Simulation summary

| Compound | Case | Method | Remark | Result |
|---|---|---|---|---|
| F–S pair (neutral atoms, isolated) | most stable electronic state found, E = 0 for the dissociated atoms | scalar-relativistic LDA | not checked against measurements | interaction energy (0.8 Å apart) 69.39 eV; interaction energy (0.9 Å apart) 35.74 eV; interaction energy (1 Å apart) 16.94 eV; interaction energy (1.1 Å apart) 6.416 eV; interaction energy (1.2 Å apart) 0.560 eV; interaction energy (1.3 Å apart) -2.618 eV |
| SiO2 on Si(001) (model 2) | Si dangling bond (backed by three Si, a model of the Pb1 centre) near the interface, 1.1 Å into the Si from interface 2, total charge +1, reaction: Si-H + H on an anion → bare Si + H2 | r2SCAN | one path at one site in one model; the H2 is bound to the site; the same calculation in HSE06 missed its lab check | energy of the initial state relative to the neutral dangling bond alone, H2 in the gas and a hole at the valence edge of Si 0.24 eV; energy of the transition state relative to the neutral dangling bond alone, H2 in the gas and a hole at the valence edge of Si 0.79 eV; energy of the final state relative to the neutral dangling bond alone, H2 in the gas and a hole at the valence edge of Si 0.44 eV |
| bare Pt(111) vs. a-HfO₂ (6.7 OH/nm²) | initial uptake of MoO2Cl2 with no inhibitor, p_precursor = 10 Pa | transition-state theory on rev-vdW-DF2//r²SCAN+rVV10 (no better than guessing on published processes) | this method missed its lab check on sticking probabilities; first steps on ideal surfaces, not a film's selectivity; one patch of a glass that a learned potential made; the limits are for a further step that takes 1 s or no time; this approach missed its lab check on selectivity; uptake on Pt(111) is rough | lower limit of log10 of the uptake rate on Pt(111) over that on HfO2 (250 °C) -5.3; lower limit of log10 of the uptake rate on Pt(111) over that on HfO2 (400 °C) -7.9; lower limit of log10 of the uptake rate on Pt(111) over that on HfO2 (550 °C) -9.1; upper limit of log10 of the uptake rate on Pt(111) over that on HfO2 (250 °C) 0.0; upper limit of log10 of the uptake rate on Pt(111) over that on HfO2 (400 °C) 0.1; upper limit of log10 of the uptake rate on Pt(111) over that on HfO2 (550 °C) 0.4 |
| O vacancy with 2 N in place of 2 O beside it near the interface of amorphous HfO₂ on amorphous In₂O₃ | a-HfO₂ side of interface 1, d = 2.0 Å | HSE06 | one site in one model; one charge is only metastable; this method missed its lab check | transition level above valence band of amorphous In2O3 (+2/+1) 2.32 eV; transition level above valence band of amorphous In2O3 (+2/0) 2.25 eV; transition level above valence band of amorphous In2O3 (+1/0) 2.18 eV |